Computed values

At the transition-state theory on rev-vdW-DF2//r2SCAN+rVV10 level, the reaction HfCl4 → HfCl3* + Cl* at a full inhibitor layer of butyltrihydroxysilane (bound by Si(nBu)(OH)3 + OH* → SiC4H11O3* + H2O; 4.2 per nm²) on amorphous HfO2 film surface with an areal OH density of 6.7/nm² (cell footprint 1.19 nm², gas pressure set to 10 Pa) (remark: not checked against measurements; a lower path may exist; from a constrained structure, not a true saddle; one patch of a glass that a learned potential made; the product can fall back, so it assumes a further step that takes 1 s; the reference layer relaxed to a lower form; the top is only an upper limit; the top may be a constrained point on the way into the layer; with estimated vibrations) shows a log10 of the net rate per site in s⁻¹, ignoring competing reactions (150 °C) of -18.1, a log10 of the net rate per site in s⁻¹, ignoring competing reactions (250 °C) of -17.2 and a log10 of the net rate per site in s⁻¹, ignoring competing reactions (350 °C) of -16.6. At the transition-state theory on ωB97M-V//r2SCAN+rVV10 level, the reaction C4H11O2Si* + H2O → C4H12O3Si + H* at a full inhibitor layer of butyltrihydroxysilane (bound by Si(nBu)(OH)3 + H* → SiC4H11O2* + H2O; 2.8 per nm²) on amorphous SiO2 film surface with an areal OH density of 4.1/nm² (cell footprint 1.45 nm², gas pressure set to 10 Pa) (remark: r2SCAN+rVV10 missed its lab check on layers' densities and losses; one patch of a glass that a learned potential made; the slab has a lower form) shows a log10 of the net rate per site in s⁻¹, ignoring competing reactions (150 °C) of -12.3, a log10 of the net rate per site in s⁻¹, ignoring competing reactions (250 °C) of -10.0, a log10 of the net rate per site in s⁻¹, ignoring competing reactions (350 °C) of -8.4 and a log10 of the net rate per site in s⁻¹, ignoring competing reactions (450 °C) of -7.2. At the transition-state theory on optB88-vdW//r2SCAN+rVV10 level, the reaction [C2H3O2]* + MoO2(acac)2 → acac* + [C2H3O2]MoO2(acac)* (MoO2(acac)2 = bis(acetylacetonato)dioxomolybdenum) at a full inhibitor layer of acetic acid (bound by AcOH → C2H3O2* + ½ H2; 7.4 per nm²) on pristine W(110) (cell footprint 1.48 nm², gas pressure set to 10 Pa) (remark: not checked against measurements; a surface atom is drawn up, over an unknown barrier; from a constrained structure, not a true saddle; the final products' energy is unknown; with estimated vibrations) shows a log10 of the net rate per site in s⁻¹, ignoring competing reactions (150 °C) of -73.9, a log10 of the net rate per site in s⁻¹, ignoring competing reactions (250 °C) of -60.9 and a log10 of the net rate per site in s⁻¹, ignoring competing reactions (350 °C) of -52.1. At the transition-state theory on optB88-vdW//r2SCAN+rVV10 level, the reaction Y(MeCp)3 → C18H20Y* + H* (by C-H scission, on the surface's metal atoms; Y(MeCp)3 = tris(methylcyclopentadienyl)yttrium) on clean TiN (100) facet (cell footprint 1.16 nm², gas pressure set to 10 Pa) (remark: r2SCAN+rVV10 missed its lab check on sticking probabilities; assumes that the H is carried off) shows a log10 of the net rate per site in s⁻¹, ignoring competing reactions (150 °C) of 0.9, a log10 of the net rate per site in s⁻¹, ignoring competing reactions (250 °C) of 0.6, a log10 of the net rate per site in s⁻¹, ignoring competing reactions (350 °C) of 0.3 and a log10 of the net rate per site in s⁻¹, ignoring competing reactions (450 °C) of 0.2. According to transition-state theory on rev-vdW-DF2//r2SCAN+rVV10, the reaction [C2H5O]* + HfCl4 → Cl* + [C2H5O]HfCl3 at a full inhibitor layer of ethanol (bound by EtOH → C2H5O* + ½ H2; 4.7 per nm²) on bare Cu(111) (1.48 nm² cell, gas at 10 Pa) (remark: not checked against measurements; a lower path may exist; from a constrained structure, not a true saddle; the top may be a constrained point on the way into the layer; with estimated vibrations) has a log10 of the net rate per site in s⁻¹, ignoring competing reactions (150 °C) of -1.8, a log10 of the net rate per site in s⁻¹, ignoring competing reactions (250 °C) of -1.5 and a log10 of the net rate per site in s⁻¹, ignoring competing reactions (350 °C) of -1.2.